amorphous Ta3N5, reaction Ta-N + CH3OH → Ta-OCH3 + H-N of one molecule with one Ta-N bond, at one 2.11 Å bond picked for a low transition state, with the attacked Ta bonded to 6 N, and the leaving N to 4 Ta at angles of 95°, 119° and 148° to the bond by rev-vdW-DF2 on r2SCAN+rVV10 geometries (remark: the same calculation in r2SCAN+rVV10 missed its lab check on reaction energies; a learned potential made the glass; other bonds change too; the search is unsure in glasses with a metal; the attacked bond doesn't fully break) -> reaction energy ΔE referenced to the isolated molecule and the bare glass, negative if favorable 0.57 eV
Al-terminated θ-CuAl2(001) slab with one Ir-for-Al substitution in its top atomic layer, structural relaxation displaces iridium from the site by RPBE on rescaled rev-vdW-DF2 geometries (remark: the same calculation in rev-vdW-DF2 missed its lab check on pure metals; run without spin, though it may be magnetic) -> energy to replace one aluminum atom with iridium using the elemental solids as reservoirs -0.69 eV, segregation energy E_seg with respect to the same type of site at a depth of 4.7 Å (negative if this site is favoured) -0.09 eV
amorphous-phase HfOF2, reaction Hf(C2H5)2* + F* + C2H6(g) → Hf(C2H5)3* + HF(g) at a top Hf atom (originally bonded to 6 F), surface area of 1.39 nm² per cell by r2SCAN+rVV10 (remark: not checked against measurements; one site of one small amorphous model) -> ΔE of ligand uptake 2.92 eV
a single H adatom on bare wurtzite ZnO(10-10) by HSE06+D3(BJ)//r2SCAN+rVV10 (remark: not checked against measurements; the program warned about an electronic state) -> adatom adsorption energy, E_ads = E(slab+atom) − E(slab) − E(atom) -2.153 eV
In-Ga-Zn oxide (amorphous, 10:1:1 metal atomic ratio), In atom (bonded to 6 O at 2.07 to 2.46 Å) (the lower in coupling of 2 such), melt-quench model no. 7, without defects by HSE06 on r2SCAN geometries (remark: such values missed their lab check, which had only other elements; a learned potential made the glass) -> C_Q(¹¹⁵In) -308 MHz
GaN, Li interstitial next to Fe on the Ga site, lowest-energy structure taken separately for each charge by HSE (remark: not checked against measurements) -> (+1/0) donor level above the valence band 1.99 eV, rate of change with pressure of ET − EV for the (+1/0) level 8 meV/GPa, d[EC − ε(+1/0)]/dP 30 meV/GPa
a-GaZnO (Ga:Zn = 5:1), H atom (of a hydroxyl; nearest O at 0.974 and 1.92 Å; its O has Ga at 1.99 Å (which has 5 O), Zn at 2.09 Å (5 O)) at interstitial H (charge -1; as a hydroxyl; nearest metals Ga at 2.5 Å, Ga at 2.5 Å, Ga at 2.5 Å, Zn at 2.6 Å and Ga at 3.2 Å) by LAK on r2SCAN geometries (remark: such values missed their lab check, which had only other elements; a learned potential made the glass; metals trap two of the electrons) -> NQCC C_Q for ²H 0.265 MHz, quadrupolar asymmetry parameter ηQ 0.02
tetragonal ordered Mg0.5Zn0.5Se (P-4m2), Cd on the Mg site, chemically ordered alloy by HSE -> stable dopant charge state q (the only one) 0.00 e
clean InP(110), etch step Cl2(g) → Cl (on 1 In and 1 P) + Cl (on 1 In), with the surface's In-P parted (Cl2 breaking its Cl-Cl bond), surface area of 1.47 nm² per cell by transition-state theory on r2SCAN+rVV10 (remark: not checked against measurements) -> lg(k/s⁻¹) at 25 °C, reactant already adsorbed 11.5, lg(k/s⁻¹) at 250 °C, reactant already adsorbed 11.9, lg(k/s⁻¹) at 600 °C, reactant already adsorbed 12.2
In-Ga-Zn oxide (amorphous, 3:2:1 metal atomic ratio), O atom (bonded to 4 In at 2.15 to 2.56 Å), melt-quench model no. 3, without defects by r²SCAN (remark: such values missed their lab check; a learned potential made the glass) -> C_Q (e²qQ/h) of ¹⁷O 3.61 MHz, quadrupolar asymmetry parameter ηQ 0.32
Ga2O3 (amorphous), O atom (bonded to 3 Ga at 1.87 to 1.95 Å), melt-quench model no. 5, without defects by r²SCAN (remark: such values missed their lab check; a learned potential made the glass) -> C_Q (e²qQ/h) of ¹⁷O 5.56 MHz, quadrupolar asymmetry parameter ηQ 0.43
nitrogen vacancy near the Si3N4/GaN(1-100) interface, 0.5 Å into GaN from interface 2, local environment 3 Ga + 1 Si by HSE (remark: one site in one model; includes a wider rearrangement of the stack; involves a charge at which the stack's own anions bond to each other; not converged with the cell's size; this method missed its lab check) -> effective electron correlation energy, U_eff, of the defect in charge state +2 -0.73 eV
hexagonal NbB2 (P6/mmm), vacancy-mediated migration of Ir, replacing niobium, with a niobium-site vacancy as its partner by optB86b-vdW on r2SCAN geometries (remark: not checked against measurements) -> impurity–vacancy binding energy (positive if attractive) 0.19 eV
La-doped antipolar orthorhombic Pbca ZrO2 with 6.25% La on the cation sites and 1.56% charge-compensating O vacancies on the O sites, εxx = εyy = -3% referred to the polar phase's (001) plane, this phase's own lowest-energy orientation, one SQS realization, Zr30La2O63 by GGA-PBEsol (remark: not checked against measurements) -> relative energy with respect to the ferroelectric Pca2_1 film -66.9 meV per formula unit
rutile TiO2, Ag on the Ti site, charge -2, spin 1/2, about C2h symmetry, nucleus: O with 2 Ti at 1.87 to 1.92 Å and 1 Ag at 2.10 Å, 2.1 Å from the atom with the most spin, mean of 2 alike by DD-PBE0 on HSE06 geometries -> isotropic ¹⁷O hyperfine constant A_iso -49.0 MHz, uniaxial hyperfine constant b of the oxygen-17 nucleus (A∥ = a + 2b) -22.1 MHz, e²qQ/h for ¹⁷O -3.78 MHz, net spin within the atom's Voronoi cell 0.138 electrons
a-InGaO (In:Ga = 1:2), O atom (bonded to 1 In and 2 Ga; 3.31 Å from the defect) at interstitial H (charge -1; as H on metal; nearest metals Ga at 1.8 Å, In at 2.0 Å, In at 2.7 Å, Ga at 3.2 Å and In at 3.4 Å) by r²SCAN (remark: such values missed their lab check; a learned potential made the glass; usually not the lowest form at this charge) -> C_Q (e²qQ/h) of ¹⁷O 5.26 MHz, quadrupolar asymmetry parameter ηQ 0.37
In-Ga-Zn oxide (amorphous, 1:2:1 metal atomic ratio), O atom (bonded to 1 In and 2 Ga at 1.84 to 2.13 Å), melt-quench model no. 8, without defects by HSE06 on r2SCAN geometries (remark: such values missed their lab check; a learned potential made the glass) -> C_Q (e²qQ/h) of ¹⁷O 5.91 MHz
hexagonal Ru (P63/mmc), randomly distributed substitutional Zn on Ru sites, N_defects/N_sites = 12.0/100, static ions, directional average by PBEsol + Kubo-Greenwood -> residual resistivity ρ0 64.9 μΩ cm, residual electrical resistivity normalized by defect concentration 5.4 μΩ cm per % of sites
surface step CoH* + H* → Co* + H2* on the Co(0001) surface by harmonic transition-state theory on RPBE//rev-vdW-DF2 (remark: the saddle is only one stage's, and another may be higher; DFT didn't follow the whole path) -> common logarithm of the rate constant of the forward reaction in s⁻¹ per site, at 300 °C and unit coverages 6.2, common logarithm of the rate constant of the forward reaction in s⁻¹ per site, at 400 °C and unit coverages 7.4, log10 of the site-normalized backward rate constant in s⁻¹ at unit coverages, 300 °C 9.8
an extra Ge atom in phosphosilicate glass with one P to eight Si, charge 0, mean over cells' lowest sites by PBEsol on r2SCAN geometries (remark: not checked against measurements; the glass is a bond-switching model) -> solution energy with respect to elemental bulk Ge 1.53 eV, incorporation energy relative to an isolated Ge atom -2.62 eV
a-GaZnO (Ga:Zn = 2:1), Ga atom (bonded to 4 O at 1.81 to 1.90 Å) (the higher in coupling of 2 such), melt-quench model no. 8, without defects by HSE06 on r2SCAN geometries (remark: such values missed their lab check; a learned potential made the glass) -> quadrupole interaction constant C_Q of the ⁷¹Ga nucleus 14.3 MHz
diamond (C), H interstitial next to a substitutional Be atom, charge 0, spin 1/2, about Cs symmetry, nucleus: Be with 1 H at 1.25 Å and 4 C at 1.58 to 1.87 Å, part of the defect, 1.8 Å from the atom with the most spin by HSE (remark: probably depends on the cell's size) -> smallest in absolute value of the three ⁹Be principal hyperfine couplings 3.74 MHz, ⁹Be hyperfine eigenvalue with the intermediate magnitude 4.16 MHz, principal hyperfine value of Be-9, largest in magnitude -4.68 MHz
4H-SiC (P63mc), Ge on Si's site next to S on C's site, on the hexagonal site of C and the hexagonal site of Si, net spin 0 μB at charge +2 and 1 μB at charge +1 by HISS + one-dimensional multiphonon theory with HSE06 coupling (remark: the pair isn't bound at some charges; from an extrapolated curve; near or past the s-wave limit, so it only shows fast capture; such values missed their lab check badly, and real capture can be far faster) -> σn(T = 300 K) for direct multiphonon capture of an electron at a defect of charge +2 6.5e-13 cm²
bare HfN(100) following fluorine adsorption, 7.4 × 10¹⁴ cm⁻² F added, reaction F(g) → F(surface), surface area of 0.81 nm² per cell by r2SCAN+rVV10 (remark: not checked against measurements; r2SCAN+rVV10's magnetism here may be an artefact) -> mean reaction energy between zero coverage and this coverage -6.21 eV
a-InZnO (In:Zn = 2:1), O atom (neighbours Zn at 1.96 Å (which has 4 O), Zn at 2.01 Å (4 O), Zn at 2.09 Å (3 O), In at 2.11 Å (5 O); 2.73 Å from the defect) at an O vacancy holding one H (charge -1; as H on metal; the missing O was bonded to 2 In and 2 Zn; nearest metals Zn at 1.8 Å, In at 1.8 Å, Zn at 2.3 Å, In at 2.3 Å and Zn at 3.3 Å) by LAK ΔSCF on r2SCAN geometries (remark: not checked against measurements; a learned potential made the glass; the structure isn't a minimum in HSE06; it may ionize in a larger cell; metals trap two of the electrons, and in HSE06 such forms are almost never as stable as charge +1; without the cell's charged background, about 0.2 eV higher per unit of positive charge) -> O 1s core-level binding energy shift relative to the O average in the defect-free film 0.05 eV
CH4* → CH3* + H* on the Al-terminated D0₂₃ ZrAl3(110) surface by rev-vdW-DF2 (remark: this method missed its lab check) -> forward barrier Ea,fwd, referenced to the adsorbed reactant 1.40 eV, ETS − E(gas-phase reactant) 1.27 eV
MoOCl3* → MoCl3* + O* on Mo(110) already carrying 7.1 × 10¹⁴ CH3/cm², in-plane cell area 1.12 nm² by harmonic transition-state theory on r2SCAN+rVV10//rev-vdW-DF2 (remark: the same calculation in rev-vdW-DF2 missed its lab check on clean surfaces' barriers; the layer rearranges into a higher form than its reference, and a lower one may exist; the saddle has no imaginary mode on a rigid slab; may be too fast, as any rise to the separated fragments isn't counted; further bonds break past the saddle) -> log10(kf/s⁻¹) at 200 °C 6.7, log10(kf/s⁻¹) at 300 °C 7.7, log10(kf/s⁻¹) at 400 °C 8.3
shorted capacitor of polar (Pca21) Hf0.5Zr0.5O2 (001) on Ti-ended TiN(111) and under Au(111), 8 cation planes thick, ordered alloy, rock-salt TiN and fcc Au strained to fit the film, abrupt single-domain model, polarization counted from cubic fluorite, at the top electrode by RPBE on r2SCAN+rVV10 geometries (remark: the same calculation in r2SCAN+rVV10 missed its lab check; an electrode reconstructed; includes any change in the interface's bonding) -> Φn(P away from electrode) − Φn(P toward electrode) -1.03 eV
Hf0.5Zr0.5O2 in the polar orthorhombic Pca2_1 structure with La replacing 12.5% and Ti replacing 6.25% of the cations, charge-balanced by vacancies on 3.12% of the O sites, fully relaxed, one Hf13Zr13La4Ti2O62 special quasirandom structure (SQS), single-domain, x_1 along the long axis and x_3 along P, with P referenced to fluorite by r²SCAN (remark: not checked against measurements; functionals disagree widely) -> piezoelectric coefficient e33 -0.29 C/m2
monoclinic BiSbTe3 (P2/m), C on the Bi site, chemically ordered alloy by DD-RSH-CAM (remark: an unsure finite-size correction; spin-orbit coupling matters here, and is left out; a charge may not be stable; this method missed its lab check) -> (+1/0) donor level above the valence band 0.17 eV, donor ionization energy (+1/0) 0.30 eV, acceptor ionization energy (0/-1) 0.32 eV, (0/-1) acceptor level below the conduction band 0.15 eV
homogeneous gas reaction in which HfF4 and SiH(CH3)3 swap ligands to yield HfHF3 and SiF(CH3)3 by ωB97M-V//ωB97X-D3(BJ) (remark: not checked against measurements) -> ΔH‡(298 K) relative to separated reactants on the singlet surface 72.2 kJ mol⁻¹
trigonal Ni2Al3 (P-3m1), vacancy-mediated migration of Ag, replacing nickel, with a nickel-site vacancy as its partner by PBEsol on r2SCAN geometries (remark: the same calculation in r2SCAN missed its lab check; the whole cell distorts, so it may depend on the cell's size; an upper bound) -> Q at fixed vacancy concentration 2.62 eV